DFT results

Task: estimate the rev-vdW-DF2 result for the reaction Ir(Me-amd)(CO)2* → Ir(CO)2* + Me-amd* on Ir(111) (Me-amd: N,N'-dimethylacetamidinate) (remark: DFT didn't follow the whole path).
Answer: Ir-N bond length in the transition state (breaking bond) 2.21 Å, modulus of the imaginary harmonic frequency of the transition structure on a rigid slab 17 cm^-1, Q_ads^TS (Bader, net) -0.17 e and zero-point energy correction to the forward activation energy 0.03 eV